r2SCAN+rVV10 run on Bi2SeS2 in R-3m finished: exfoliation energy normalised by in-plane area = 17.1 meV Å⁻², E_exfol/atom = 49 meV atom⁻¹, monolayer ionization energy = 6.63 eV
r2SCAN run on CuPt-ordered AlAs2Ga, self-localized electron (remark: no self-trapped carrier was found) finished: self-trapping energy = 0.00 eV
r2SCAN+rVV10 run on Ag2Cl8OsPb in No. 10 finished: exfoliation energy normalised by in-plane area = 15.5 meV Å⁻², E_exfol/atom = 69 meV atom⁻¹, monolayer DOS at EF = 0.26 per eV per atom, Φ_monolayer = 6.22 eV
r2SCAN with HSE06 band edges run on Be3F9RbZn in No. 188, Tb_Zn, Δμ at the growth limit of lowest defect ΔHf finished: formation energy in the +1 charge state with the Fermi level at the valence band maximum = -4.14 eV, formation energy in the 0 charge state with the Fermi level at the valence band maximum = 2.44 eV, formation energy in the -1 charge state with the Fermi level at the valence band maximum = 10.96 eV
HSE06 run on AlBeHO5Si in No. 14, (12-1) surface, terminated by Be (out of BeO3) over 2 O, BeH, 3 O (out of BeO3) and O, from the bulk band edges finished: E_vac − E_VBM = 8.70 eV
r2SCAN run on Ca2LaRh in No. 63, (001) surface, terminated by Ca over LaRh finished: Δz of surface Ca (positive away from the slab center) = -0.03 angstrom
r2SCAN run on Gd5O24Y11 in No. 1, (01-1) surface, terminated by YO2 over O, from the bulk band edges finished: electron affinity (EA) = 0.75 eV
r2SCAN+rVV10 run on S8TiZr3 in No. 166 finished: exfoliation energy normalised by in-plane area = 16.4 meV Å⁻², E_exfol/atom = 62 meV atom⁻¹, E_exf (lower-energy stacking) = 18.7 meV Å⁻², monolayer ionization energy = 6.64 eV, single-layer electron affinity = 5.63 eV